First-principles data

Q: What does r²SCAN give for Pd6Ga in R-3m (remark: elastically unstable)?
A: The C11 is 230 GPa, the C12 is 168 GPa, the C13 is 122 GPa, the C33 is 289 GPa, the C44 is 8.9 GPa and the C14 is 37.9 GPa.

Q: What does r²SCAN give for Au1 S3 Sn1 Y1 in Cmcm?
A: The C11 is 78.4 GPa, the C12 is 30.4 GPa, the C13 is 31.3 GPa, the C22 is 55.0 GPa, the C23 is 28.4 GPa and the C33 is 153 GPa.